DFT results

With r2SCAN+rVV10, we obtain for Mg3Rh2Sb4 (R3) a magnetic moment of 0.00 μB/atom.
Calculations on AlGaLa (I4_1md) with r2SCAN meta-GGA yield a magnetic moment of 0.00 μB/atom.
With r2SCAN+U, we obtain for VMgBaF6 (P2_1/c) a magnetic moment of 0.00 μB/atom.
Calculations on Cr2Sn2S5 (P2/c) with HSE06+D3 yield a magnetic moment of 0.00 μB/atom.